Computed values

compound  case  method  remark  activation barrier with respect to the separately adsorbed reactants [eV]
the reaction CHC* + O* → C2* + OH* on Ir(111)  -  r²SCAN+rVV10//rev-vdW-DF2  the same calculation in rev-vdW-DF2 missed its lab check  1.70
reaction CHCHO* + O* → CHCO* + OH* on the Mo(111) surface  -  rev-vdW-DF2  this method missed its lab check  1.40
the reaction TiNI3* + H* → TiNI2* + HI* on N/Ti-terminated TiN(100)  -  rev-vdW-DF2  this method missed its lab check  1.43
reaction Ru(C2H5)Cp(CO)2* + O* → Ru(C2H5)(CO)2* + cyclo[CH(O)CHCHCHCH]* on Ru(0001)  -  RPBE//rev-vdW-DF2  only an estimate, as no saddle converged  1.92
reaction Rh(hfac)* + H* → Rh* + Hhfac* on Rh(111)  Hhfac: hexafluoroacetylacetone (enol), hfac: hexafluoroacetylacetonate  optB88-vdW//rev-vdW-DF2  the same calculation in rev-vdW-DF2 missed its lab check; the saddle is only one stage's, and another may be higher; DFT didn't follow the whole path  0.92
surface reaction ScCl$_{3}$* + AlH$_{2}$* ⟶ AlH$_{2}$Cl* + ScCl$_{2}$* on the Al/Sc-terminated Al$_{3}$Sc(111) slab  -  rev-vdW-DF2  this method missed its lab check; the saddle is only one stage's, and another may be higher; DFT didn't follow the whole path; the top lies below the separated reactants or products  0.68
reaction W(CH$_{3}$)* + H* → W* + CH$_{4}$* on W(110)  -  r²SCAN+rVV10//rev-vdW-DF2  the same calculation in rev-vdW-DF2 missed its lab check; only an estimate, as no saddle converged  0.95
reaction CHCHCHCHCCHC* + O* → CCHCHCHCCHC* + OH* on the Ni(111) surface  -  r²SCAN+rVV10//rev-vdW-DF2  the same calculation in rev-vdW-DF2 missed its lab check  1.12
the reaction MoF6* + Si* → MoF5* + SiF* on Si-terminated Mo5Si3(110)  -  optB88-vdW//rev-vdW-DF2  the same calculation in rev-vdW-DF2 missed its lab check; the saddle is only one stage's, and another may be higher; DFT didn't follow the whole path  0.41
reaction Al(CH$_{3}$)$_{2}$* + TaF$_{5}$* → Al(CH$_{3}$)$_{2}$F* + TaF$_{4}$* on the Al-terminated Al$_{3}$Ta(110) surface  -  r²SCAN+rVV10//rev-vdW-DF2  the same calculation in rev-vdW-DF2 missed its lab check; the top lies below the separated reactants or products  -0.03
surface reaction NiCl$_{2}$* + H* ⟶ NiCl* + HCl* on the Ni/Si-terminated NiSi(111) slab  -  optB88-vdW//rev-vdW-DF2  the same calculation in rev-vdW-DF2 missed its lab check; the saddle is only one stage's, and another may be higher; a lower minimum lies just before the saddle; DFT didn't follow the whole path  1.21
H transfer from adsorbed NH$_{3}$ to adsorbed acac, giving Hacac* + NH$_{2}$*, on Pt(111)  Hacac: acetylacetone (enol), acac: acetylacetonate  rev-vdW-DF2  this method missed its lab check; the barrier may be too low, as DFT didn't follow the whole path  1.00